{"formula": "clean Cu(100)", "case": "ordered monolayer of the phosphonic acid C8H19O3P (R-PO(OH)2 → RPO3H* + ½ H2, R = octyl), 4.51 molecules per nm², 2 per cell", "xc": "rev-vdW-DF2", "count of tail torsion angles in the gauche state [per cell]": 0, "mean count of surface attachment bonds [per molecule]": 2.5, "average length of the bonds between the molecule's oxygen and surface copper [Å]": 2.05}